Calculated properties

Task: estimate the DFT (PBEsol) result for ordered In₀.₂Ga₀.₈N in #8 (at 6 GPa).
Answer: effective mass of electrons 0.13 mₑ

Q: What does TASK give for Ba2 H2 S1 in #139?
A: The effective mass of electrons is 0.62 mₑ.

Task: estimate the DFT (PBEsol) result for Ge1 O8 Sn2 Zn2 in #12.
Answer: effective mass of electrons 0.27 mₑ

Q: What does AM05 give for Cs2 Ge1 Sn1 Sr1 Te4 in #8 (on the lattice of Cs2SrSnGeSe4)?
A: The effective mass of electrons is 0.28 mₑ.